Computed values

Q: What does r2SCAN+rVV10 give for C₆H₁₂N₄OS (space group P1̄, no. 2)?
A: The number of electrons in occupied 2p states per C atom is 2.7, the occupied C 2p band center relative to the valence band maximum is -5.35 eV, the number of electrons in occupied 1s states per H atom is 0.6, the occupied H 1s band center relative to the valence band maximum is -5.63 eV, the number of electrons in occupied 2p states per O atom is 4.5 and the occupied O 2p band center relative to the valence band maximum is -4.87 eV.

Q: What does HSE06 give for Cs2SrIrO6 (space group Fm-3m)?
A: The largest unsigned sphere-projected magnetic moment among iridium sites is 0.41 Bohr magnetons.

Task: estimate the r2SCAN + SOC result for Hf2Co12P7 (space group P-6).
Answer: MAE density 0.74 MJ/m³, magnetic anisotropy ΔE 0.36 meV per magnetic atom, magnetic anisotropy field HK 5.2 T, κ (magnetic hardness) 2.71, BH_max limit 25 kJ/m³ and spin magnetization 0.35 T

Task: estimate the r2SCAN result for Ca₂CdTeO₆ (space group P2₁/c, no. 14).
Answer: E_f -2.19 eV/atom